First-principles data

When HfIn3NiRh2Zr2 [No. 38] is calculated with DFT-r2SCAN, the interband ε2 (0.5 eV) is 23, the interband ε2 (0.75 eV) is 22, the interband ε2 (1 eV) is 26, the interband ε2 (1.25 eV) is 31, the interband ε2 (1.5 eV) is 26 and the interband ε2 (2 eV) is 23.

We ran DFT-r2SCAN on ZrPt7Si2 [I4/mmm] and found that its interband ε2 (3 eV) is 18 and its interband ε2 (5 eV) is 11.

We ran DFT-r2SCAN on GaRh2Se4 [No. 227] and found that its interband ε2 (3 eV) is 14 and its interband ε2 (5 eV) is 7.3.

When Ta4CSe5 [C2/m] is calculated with DFT-r2SCAN, the interband ε2 (0.5 eV) is 17, the interband ε2 (0.75 eV) is 8.8, the interband ε2 (1 eV) is 9.5, the interband ε2 (1.25 eV) is 11, the interband ε2 (1.5 eV) is 14 and the interband ε2 (2 eV) is 14.

We ran DFT-r2SCAN on AlGa2Mg2 [No. 127] and found that its interband ε2 (3 eV) is 10 and its interband ε2 (5 eV) is 3.1.

We ran DFT-r2SCAN on LaPd7Bi2 [I4/mmm] and found that its interband ε2 (3 eV) is 13 and its interband ε2 (5 eV) is 7.5.

We ran DFT-r2SCAN on La3Y2Rh2 [C2/m] and found that its interband ε2 (3 eV) is 13 and its interband ε2 (5 eV) is 6.2.

When NdMnGeH [P4/nmm] is calculated with DFT-r2SCAN, the interband ε2 (0.5 eV) is 15, the interband ε2 (0.75 eV) is 15, the interband ε2 (1 eV) is 14, the interband ε2 (1.25 eV) is 24, the interband ε2 (1.5 eV) is 24 and the interband ε2 (2 eV) is 18.

We ran DFT-r2SCAN on MgPPd2 [No. 62] and found that its interband ε2 (0.5 eV) is 56, its interband ε2 (0.75 eV) is 33, its interband ε2 (1 eV) is 24, its interband ε2 (1.25 eV) is 17, its interband ε2 (1.5 eV) is 17 and its interband ε2 (2 eV) is 16.

We ran DFT-r2SCAN on CuRhTiZn [No. 119] and found that its interband ε2 (3 eV) is 19 and its interband ε2 (5 eV) is 7.4.

When AuGaNbTi [No. 47] is calculated with DFT-r2SCAN, the interband ε2 (0.5 eV) is 96, the interband ε2 (0.75 eV) is 52, the interband ε2 (1 eV) is 41, the interband ε2 (1.25 eV) is 31, the interband ε2 (1.5 eV) is 22 and the interband ε2 (2 eV) is 15.

We ran DFT-r2SCAN on Se4Zr3 [No. 65] and found that its interband ε2 (3 eV) is 4.7 and its interband ε2 (5 eV) is 9.1.

We ran DFT-r2SCAN on CuP3Si2 [No. 44] and found that its interband ε2 (3 eV) is 15 and its interband ε2 (5 eV) is 14.

We ran DFT-r2SCAN on Sc2Ga3Sn3 [Pmmm] and found that its interband ε2 (3 eV) is 16 and its interband ε2 (5 eV) is 7.6.

When Ag3Bi2Pd4 [No. 164] is calculated with DFT-r2SCAN, the interband ε2 (3 eV) is 12 and the interband ε2 (5 eV) is 6.2.

We ran DFT-r2SCAN on SrYZn10 [No. 47] and found that its interband ε2 (3 eV) is 18 and its interband ε2 (5 eV) is 5.3.